Simulation summary

compound, symmetry, case, method, remark, result
monoclinic HfO2, -, "nearest-neighbor Mg_Hf–Va_O pair, 3-fold Hf-coordinated O site, mean distance 2.08 Å, total magnetic moment 0 μB for q = +2 and 1 μB for q = +1", DD-r²SCAN, one charge is never the lowest (negative U), double donor level (2+/+) above E_v 1.41 eV; double donor level (2+/+) below E_c 5.17 eV
an extra Ni atom in amorphous Si4O5N2, -, mean over cells' lowest sites, PBEsol on r²SCAN geometries, not checked against measurements; a learned potential made the glass, double donor level (2+/+) above E_v 0.02 eV; donor level (+/0) above E_v 1.13 eV; acceptor level (0/-) above E_v 2.90 eV
GaSb, -, "nearest-neighbor Va_Ga–H_i pair, lowest-energy structure taken separately for each charge", DD-r²SCAN, not checked against measurements, "double acceptor level (-/2-) above E_v 0.23 eV; dε(-1/-2)/dP, referenced to the VBM 0 meV/GPa; d[E_C − ε(-1/-2)]/dP 145 meV/GPa"
α-Al2O3, R-3c, "Hf on Al's site next to Zn on Al's site, in its lowest form at each charge", DD-r²SCAN, not checked against measurements, "donor level (+/0) above E_v 1.24 eV; dε(+1/0)/dP, referenced to the VBM -2 meV/GPa; d[E_C − ε(+1/0)]/dP 52 meV/GPa"
rhombohedral AlLaO3, -, Rh_Al, HSE06, less sure for a partly filled d or f shell; r2SCAN misplaces the host's 4f levels; the host's gap may be too narrow, double acceptor level (-/2-) above E_v 5.00 eV; double acceptor level (-/2-) below E_c 0.48 eV
Si, -, "nearest-neighbor Au_Si–Sn_Si pair, lowest-energy structure taken separately for each charge", DD-r²SCAN, the spin is unsure, "acceptor level (0/-) above E_v 0.77 eV; dε(0/-1)/dP, referenced to the VBM -2 meV/GPa; d[E_C − ε(0/-1)]/dP -15 meV/GPa"
GaN, -, "nearest-neighbor Ge_Ga–Mn_Ga pair, lowest-energy structure taken separately for each charge", DD-r²SCAN, not checked against measurements, "donor level (+/0) above E_v 1.41 eV; dε(+1/0)/dP, referenced to the VBM 14 meV/GPa; d[E_C − ε(+1/0)]/dP 23 meV/GPa"
AlGa3P4, P-43m, "C_P, alloy with ordered site occupancies", r²SCAN with HSE06 band edges + a hydrogenic model with r²SCAN's band mass, this method missed its lab check, acceptor level (0/-) above E_v 0.08 eV; acceptor level (0/-) below E_c 2.21 eV
monoclinic ZrO2, P21/c, "Ga on Zr's site, net spin 2 μB at charge +1 and 1 μB at charge 0, in a metastable form at charge 0", r2SCAN, the same atoms are lower as another defect; the host itself traps this carrier about as well; this method missed its lab check, donor level (+/0) above E_v 0.01 eV; donor level (+/0) below E_c 4.14 eV
Al3GaP4, P-43m, "B_i, alloy with ordered site occupancies", r²SCAN with HSE06 band edges, a lower state may be missing; a charge may not be stable, donor level (+/0) above E_v 1.70 eV; donor level (+/0) below E_c 0.61 eV; acceptor level (0/-) above E_v 1.91 eV; acceptor level (0/-) below E_c 0.40 eV
ferroelectric LiNbO3, R3c, Mn on Li's site, DD-RSH-CAM, less sure for a partly filled d or f shell; an unsure finite-size correction; a charge may not be stable; the carriers may be the host's own; this method missed its lab check, transition level (6+/5+) above E_v 1.28 eV; transition level (6+/5+) below E_c 4.91 eV
β-Ga2O3, -, "K_Ga, 6-fold O-coordinated Ga site, mean distance 2.00 Å, total magnetic moment 1 μB for q = -1 and 0 μB for q = -2", HSE06, one charge is never the lowest (negative U), double acceptor level (-/2-) above E_v 1.60 eV; double acceptor level (-/2-) below E_c 2.61 eV